Simulation summary

Compound & Symmetry & Method & Remark & Formation energy per atom [eV atom⁻¹] \\
\hline
Mo2CoGe & F-43m & RPA@PBEsol & doubtful: it includes the strain energy of another functional's geometry & 0.13 \\